DFT results

CaZnO$_{2}$ in P$\bar{4}$m2 by r2SCANh => calculated smallest direct gap 3.261 eV
RbInMo2O8 in P-3m1 by DFT-HSE06 => calculated E$_{gap}$ 5.85 eV
Ni$_{3}$Ga in Pm$\bar{3}$m by r2SCAN+rVV10 => density of states within about 0.2 eV of the Fermi energy 0.598 states/eV per atom, mean carrier speed at the Fermi energy 3.037 10⁵ m/s, spin polarization P close to the Fermi level -62.21 %, maximum atom-resolved spin moment 0.345 Bohr magnetons
BaO2 in Cmcm, -2.4% uniaxial strain along [010] by DFT (LDA) => ε$_{∞}$ (isotropic average) 3.234, mean long-wavelength refractive index 1.798; vs lab value: unstrained BaO2 (I4/mmm): refractive index 1.85 (at 589 nm, greatest principal value)
HfNb$_{3}$CN$_{3}$ in Pm$\bar{3}$m by DFT-PBEsol => average volume per atom 10.8 Å3/atom
WCu5 in P-62m by DFT-HSE06 => calculated E$_{gap}$ 0.00 eV
MgRhCuGa in F$\bar{4}$3m by DFT-PBEsol => density of states within about 0.2 eV of the Fermi energy 0.439 states/eV per atom, mean carrier speed at the Fermi energy 7.263 10⁵ m/s, shear modulus (VRH average) 33.13 GPa, E$_{VRH}$ 91.98 GPa, C11 146.5 GPa, C12 132.6 GPa
Li$_{2}$AgBiBr$_{6}$ in R3, +1% (0001) biaxial strain by HSE12s => calculated E$_{gap}$ 3.68 eV